Computed values

formula; functional; nearest-neighbor Mo-Mo distance (shortest) [Å]
Σ27 (552)[1-10] symmetric tilt grain boundary in bcc Mo; r2SCAN meta-GGA; 2.42